Computed values

We ran r2SCAN-D4//ωB97X-D3(BJ) on the product complex for the gas-phase ligand-exchange reaction SiH₂(OCH₃)₂ + AlH₃ → SiH₃OCH₃ + AlH₂(CH₃O) (2S+1 = 1) (remark: not checked against measurements) and found that its ΔH(298 K) relative to separated reactants is -133.2 kJ/mol.